{"formula": "gas-phase dissociation HfMeCl2 → HfCl2 + CH3", "xc": "B2GP-PLYP-D3(BJ)//ωB97X-D3(BJ)", "remark": "not checked against measurements; spin-contaminated", "bond dissociation energy at 0 K [eV]": 3.11}